DFT results

At the HSE06 level, a wurtzite CdO(101̄0) slab (slab thickness = 12.6 Å) shows an electron affinity χ of 4.86 eV.

According to BLYP, a monoclinic BaSnO₃(001) slab (C2/c, No. 15) (slab thickness = 11.0 Å) has an electron affinity χ of 2.06 eV. Measurements on BaSnO3 (Pm-3m) find an electron affinity of 3.91 eV.

At the r²SCAN level, a trigonal SrMn₂F₆(101̄1) slab (P3̄1m, No. 162) (slab thickness = 10.5 Å) shows an electron affinity χ of 2.25 eV.

At the HSE06+D3 level, a freestanding sheet of monoclinic TiSn₃S₈ (P2/m, No. 10) (number of layers: 1) shows an electron affinity χ of 5.69 eV.

According to HSE06, an InRhO₃ perovskite(100) slab (slab thickness = 10.8 Å) has an electron affinity χ of 4.19 eV.

According to GGA-PBEsol, the (110) surface of NaCaP (F-43m) (4.7 Å film) has an electron affinity χ of 2.42 eV.

According to r²SCAN, the (010) surface of In2PAs (Cm) (10.6 Å film) has an electron affinity χ of 4.04 eV.

At the AM05 level, the (100) surface of BiF3 (Pnma) (16.3 Å film) shows an electron affinity χ of 2.79 eV.

According to HSE06, a tetragonal YCrO₄(110) slab (I4₁/amd, No. 141) (slab thickness = 5.0 Å) (remark: doubtful: this k-mesh is coarse for a metal) has an electron affinity χ of 4.66 eV.

At the r²SCAN level, a monoclinic Y₂Sc₅N₇(100) slab (C2/m, No. 12) (slab thickness = 10.2 Å) shows an electron affinity χ of 2.08 eV.

At the LDA level, a (110)-oriented film of SrTcO₃ (film thickness ~10 Å, plane indexed on the ordered lattice, Se replacing the outermost O atoms) shows an electron affinity χ of 4.52 eV.

At the r²SCAN level, a (110)-oriented film of Cs₂TlMnCl₆ (≈8-Å-thick layer, indices in the ordered crystal's lattice basis) shows an electron affinity χ of 5.57 eV.